Simulation summary

a bilayer of α-In2Se3-type Ga2Se3 (fourfold side down) in AbBcA BaAcB stacking, sites lettered from the bottom, anions in capitals / HSE06 on r2SCAN+rVV10 geometries (remark: not checked against measurements) / vacuum-aligned VBM (top-side vacuum, at fractional distance 0.32 from Γ to M) -6.626 eV / layer-resolved VBM weight (layer 1, numbered bottom to top) 0.00 % / layer-resolved VBM weight (layer 2, numbered bottom to top) 100 % / E_CBM(Γ) − E_vac (top side) -6.016 eV / proportion of the conduction-band-edge state localised in layer 1 from the bottom 96 % / proportion of the conduction-band-edge state localised in layer 2 from the bottom 4 %
vapor-phase Si(SiCl3) splitting into one silicon atom and SiCl3 / B2GP-PLYP-D3(BJ)//ωB97X-D3(BJ) (remark: not checked against measurements) / 0 K bond dissociation energy 2.69 eV
self-trapped-hole peroxide center with net charge +2 in amorphous In-Zn mixed oxide ([In]:[Zn] = 1:5), location: within a few Å of O (VBM site), original bonds: Zn 1.93 Å, Zn 1.94 Å, Zn 1.97 Å, Zn 2.49 Å / HSE06 (remark: a learned potential made the glass; not checked against measurements, and a related check on crystals missed; a single hole may be bound too weakly; one site in one model) / effective Hubbard correlation energy U of the defect -0.89 eV
amorphous In-Ga-Zn oxide (In:Ga:Zn = 2:1:2), O atom (neighbours Zn at 2.00 Å (which has 4 O), Zn at 2.03 Å (4 O), In at 2.08 Å (4 O), In at 2.20 Å (5 O); 2.93 Å from the defect) at an O vacancy (charge 0; the missing O was bonded to 2 In and 2 Zn; nearest metals Zn at 1.8 Å, In at 1.9 Å, Zn at 2.2 Å, In at 2.5 Å and In at 2.9 Å), 1 eV broadening, energy scale calibrated to ZnO's measured peak / r2SCAN with a full core hole (remark: not checked against measurements; a learned potential made the glass; it may ionize in a larger cell) / absolute height of the 1st of 4 peaks in the oxygen K-edge absorption spectrum 1.09 Mb / absolute height of the 2nd of 4 peaks in the oxygen K-edge absorption spectrum 0.92 Mb / maximum cross-section of the 3rd of 4 peaks in the O K-edge absorption spectrum 0.50 Mb / peak absorption cross section σ_peak at the oxygen K edge (4th peak out of 4) 0.48 Mb
β-Si3N4, oxygen at an interstitial site paired with a boron-on-silicon substitution, charge -1, atom: N with 1 O at 1.52 Å, 1 B at 1.65 Å and 2 Si at 1.79 to 1.87 Å, 1.5 Å from the defect / r2SCAN ΔSCF (remark: such values missed their lab check) / N 1s BE shift referenced to the same crystallographic site in the pristine host 1.43 eV / N 1s XPS chemical shift vs. the mean of all nitrogen sites in the defect-free crystal 1.53 eV / initial-state term of ΔE_B(N 1s) (defective minus perfect crystal, same site) 1.61 eV / core-hole screening component of the nitrogen 1s XPS chemical shift vs. the same crystallographic site in the defect-free crystal -0.18 eV
RuAl (space group Pm-3m), Fe migration by the vacancy mechanism, on Ru's site, paired with a vacancy of Ru, rich limits set by the pure elements or spontaneous vacancies, ignoring other compounds / r2SCAN (remark: this method missed its lab check; an upper bound; diffusion in real samples may be far faster) / Ru-rich activation energy for diffusion via equilibrium vacancies 3.99 eV / Al-rich activation energy for diffusion via equilibrium vacancies 2.57 eV
gaseous Sn(tBu)(NMe2), name: (tert-butyl)(dimethylamido)tin / ωB97X-D3(BJ) / zero point energy (ZPE) 5.533 eV
clean α-Al2O3(0001) slab, C atom (in C2H6N; bonded to 3 H and N; one of 2 alike) of reacted SiMe2(NMe2)2 (split into C4H12NSi (on Al and O) and C2H6N (on Al)), adsorbed at an areal density of 0.73/nm² / r2SCAN ΔSCF on r2SCAN+rVV10 geometries (remark: not checked against measurements; other products may be lower) / C 1s core-electron binding energy shift (ΔCEBE) from C with 3 H and one N as bonded neighbors in an isolated Me2Si(NMe2)2 molecule -1.13 eV / C 1s core-electron binding-energy shift excluding final-state effects, relative to C coordinated by 3 H and N in gas-phase SiMe₂(NMe₂)₂ -0.28 eV / final-state contribution to the C 1s binding-energy shift relative to C bonded to 3 H and N in gas-phase SiMe2(NMe2)2 -0.85 eV
amorphous indium gallium zinc oxide with an atomic ratio of In:Ga:Zn = 1:4:1, Ga atom (bonded to 4 O and 1 H; to 4 O without the defect; 1.79 Å from the defect) at interstitial H (charge -1; as H on metal; nearest metals Zn at 1.6 Å, Ga at 1.8 Å, Ga at 2.7 Å, Ga at 3.4 Å and Ga at 3.4 Å) / LAK on r2SCAN geometries (remark: such values missed their lab check; a learned potential made the glass; usually not the lowest form at this charge) / ⁷¹Ga quadrupole coupling constant (C_Q) 9.8 MHz
monoclinic HfO2, vacancy on the oxygen sublattice paired with a niobium-on-hafnium substitution, O sublattice position coordinated by 4 Hf atoms, mean separation 2.20 Å, total spin magnetization 1 μB (charge state -2), 2 μB (charge state -3), metastable state of the -3 defect / r2SCAN (remark: one charge would lose its carrier to a band; this method missed its lab check) / (-2/-3) CTL above the VBM 4.84 eV / (-2/-3) CTL below the CBM -0.26 eV
gaseous TaO2H⁺, doublet, rearranged, cation of: hydridodioxotantalum / ωB97X-D3(BJ) / harmonic frequency ω_1 (of 6 modes, lowest first) 269 1/cm / harmonic frequency ω_2 (of 6 modes, lowest first) 574 1/cm / harmonic frequency ω_3 (of 6 modes, lowest first) 588 1/cm / harmonic frequency ω_4 (of 6 modes, lowest first) 834 1/cm / harmonic frequency ω_5 (of 6 modes, lowest first) 1102 1/cm / harmonic frequency ω_6 (of 6 modes, lowest first) 3830 1/cm
interstitial Pd in amorphous Ta50Si20N30, relaxed from the largest voids, site-averaged / r2SCAN (remark: not checked against measurements; a learned potential made the glass; the glass settled further at some sites) / dissolution energy relative to bulk Pd -0.19 eV
3C-SiC (F-43m) with Ga on 1.56% of the Si sites (7.6×10²⁰ cm⁻³), periodic array of neutral dopants, at the undoped r2SCAN lattice, no spin-orbit coupling / TASK on r2SCAN geometries (remark: the same calculation in HSE06 missed its lab check) / optical (conductivity) effective mass of holes 0.737 m_e / unscreened Drude plasma energy 1.19 eV
wurtzite SrO, stress-free, space group P63/mmc / r2SCAN+rVV10 (remark: not checked against measurements; the wurtzite cell's phonons weren't tested) / min(a, b, c) 4.256 Å / median of the lattice constants a, b and c 4.256 Å / longest lattice parameter 5.130 Å / formula unit volume V_fu 40.24 Å3 / maximum deviation of the atoms from their ideal crystallographic positions 0.59 Å
amorphous phase of SiO2, reaction Si-O + CH3OH → Si-OCH3 + H-O of one molecule with one Si-O bond, at one typical 1.61 Å bond of the attacked SiO4 unit, leaving O shared by 2 Si with a bond angle of 158°, product-state values / r2SCAN+rVV10 (remark: a learned potential made the glass) / distance between the attacked Si and the leaving O 3.24 Å / r(Si_attacked–O_molecule) 1.62 Å / distance between the attacking molecule's oxygen and the transferring hydrogen 2.13 Å / d(O_leaving–H_transferred) 0.96 Å
Si dangling orbital (•Si≡Ge2Si) in the near-interface region of HfO2/SiO2 on (001)-oriented Si0.75Ge0.25 strained to the Si lattice, 0.6 Å into the Si0.75Ge0.25 from interface 4, the lower (001) face of Si0.75Ge0.25 against SiO2, total charge +1, reaction: Si-H + H in a bond of the channel → bare Si + H2 / HSE06 (remark: one path at one site in one model; an end point may not be fully relaxed; this method missed its lab check) / forward energy barrier 0.77 eV
Nb4NiSi (space group P4/mcc), r2SCAN-relaxed structure / HSE06 / resistivity–mean free path product for transport along a, constant-λ approximation 25.9 ×10⁻¹⁶ Ω m² / c-axis ρ₀λ figure of merit in the constant-mean-free-path approximation 13.9 ×10⁻¹⁶ Ω m² / resistivity × mean free path (constant MFP, based on direction-averaged conductivity) 20.1 ×10⁻¹⁶ Ω m²
zinc-blende CdS, iron-on-cadmium substitution, Δμ_i = 0 for all elements, relative to the elemental phases / HSE06 (remark: a hybrid suits this metal reservoir poorly; not checked against measurements) / formation energy ΔE_f with the Fermi level at the center of the bandgap -0.08 eV / ground-state defect charge for E_F − E_V = E_g/2 0.00 e / defect formation energy ΔH_D,q (q = +1, E_F = E_V) -0.82 eV / defect formation energy ΔH_D,q (q = 0, E_F = E_V) -0.08 eV
NiSi2 (space group Fm-3m), free-standing (111) slab, 4.04 nm thick,, slab of 39 atomic planes cleaved to leave Si 0.78 Å above the underlying Ni plane on each face, conduction along [1-21] at 300 K / PBEsol on rescaled r2SCAN geometries (remark: not checked against measurements) / ballistic-limit G/W (chemical potential shift Δμ = -0.2 eV) 22.6 G₀/nm / ballistic-limit G/W (chemical potential shift Δμ = -0.1 eV) 24.3 G₀/nm / ballistic-limit G/W (chemical potential shift Δμ = +0.1 eV) 28.5 G₀/nm / ballistic-limit G/W (chemical potential shift Δμ = +0.2 eV) 30.1 G₀/nm
bare Ru(0001), reaction Hf(NMe2)4 → Hf(NMe2)3* + NMe2* (Hf(NMe2)4 = tetrakis(dimethylamido)hafnium) at a full inhibitor layer of thiophene (bound by thiophene → C4H4S*; 2.5 per nm²), 1.57 nm² cell, gas at 10 Pa / transition-state theory on optB88-vdW//r2SCAN+rVV10 (remark: not checked against measurements; from a constrained structure, not a true saddle; with estimated vibrations) / log10 of the net rate per site in s⁻¹ at 150 °C, ignoring competing reactions -24.2 / log10 of the net rate per site in s⁻¹ at 250 °C, ignoring competing reactions -20.9 / log10 of the net rate per site in s⁻¹ at 350 °C, ignoring competing reactions -18.6
twin boundary on (031) in the C54 phase of TiSi2, with a the shortest axis and c the longest / r2SCAN / radius of the largest sphere that contains no nucleus 1.95 Å
Si (space group Fd-3m), [100] compression with full transverse and shear relaxation / r2SCAN / length of the most stretched Si–Si bond at 0% compressive strain 2.356 Å / length of the most stretched Si–Si bond at 0.8% compressive strain 2.353 Å / length of the most stretched Si–Si bond at 2% compressive strain 2.349 Å / length of the most stretched Si–Si bond at 4% compressive strain 2.343 Å / length of the most stretched Si–Si bond at 6% compressive strain 2.338 Å / length of the most stretched Si–Si bond at 8% compressive strain 2.335 Å
W(001)/orthorhombic Hf0.5Zr0.5O2/W(001) stack, model's only W atom bonded to nine W and one Zr in the electrode in a stack / PBEsol on r2SCAN geometries (remark: atoms' shifts narrowly missed their lab check; one small model of the interface) / initial-state W 4f core-level shift relative to the average line inside the electrode -0.11 eV
atomic N adsorbed on hydroxylated anatase TiO2(001), with 4.7 terminal OH per nm², areal density of adsorbates: 0.78 nm⁻² / ωB97M-V//r2SCAN+rVV10 (remark: not checked against measurements; the real surface's reconstruction is left out; at best metastable, as a reacted form is lower in r2SCAN+rVV10; a bond of the surface opens) / E_ads (negative for stable adsorption) -1.12 eV / adsorption energy per half N2 molecule consumed, free N2 as reference 3.89 eV